Computed values

r2SCAN+rVV10 predicts that the band of the bend of OH bonded to Hf (one mode per cell) at the reacting site before the step O-H* + ZnEt2 → O-ZnEt* + C2H6 on hydroxylated m-HfO$_{2}$(-111) with 2.3 terminal and 2.3 bridging OH groups per nm² (1.3 nm² cell) (remark: not checked against measurements) has an I$_{IR}$ per cell (E ⊥ surface) of 27 km/mol.
r2SCAN gives a Zn atom (bonded to 4 O; 2.66 Å from the defect) at interstitial H (charge +1; as a hydroxyl; nearest metals Zn at 2.3 Å, In at 2.5 Å, Zn at 2.7 Å, Zn at 2.7 Å and Zn at 2.8 Å) in amorphous In-Zn oxide (In:Zn = 1:3) (remark: not checked against measurements; a learned potential made the glass; includes a lasting rearrangement of the glass; without the cell's charged background, about 0.2 eV higher per unit of positive charge; with the core hole its sign may differ) an initial-state Zn 1s binding energy relative to the average for zinc in the defect-free film of -0.37 eV and a defect-induced initial-state shift in the Zn 1s binding energy of the same atom of -0.05 eV.
r2SCAN predicts that an O atom (bonded to 2 Ga and 1 Zn; 3.35 Å from the defect) at interstitial H (charge -1; as a hydroxyl; nearest metals Ga at 2.3 Å, Zn at 2.3 Å, In at 2.6 Å, Ga at 2.8 Å and Ga at 3.0 Å) in amorphous In-Ga-Zn oxide (In:Ga:Zn = 1:2:1) (remark: not checked against measurements; a learned potential made the glass; it may ionize in a larger cell; metals trap two of the electrons, and in HSE06 such forms are almost never as stable as charge +1; without the cell's charged background, about 0.2 eV higher per unit of positive charge; with the core hole its sign may differ) has an initial-state O 1s binding energy relative to the average for oxygen in the defect-free film of 0.10 eV and a defect-induced initial-state shift in the O 1s binding energy of the same atom of -0.03 eV.
r2SCAN+rVV10//rev-vdW-DF2 predicts that HCOOH* on Ru(0001) with C5H5 preadsorbed at 1.9 nm⁻² (1.59 nm² cell) (remark: the same calculation in rev-vdW-DF2 missed its lab check on clean surfaces) has a ΔE$_{ads}$ (negative for stable adsorption) of -0.91 eV.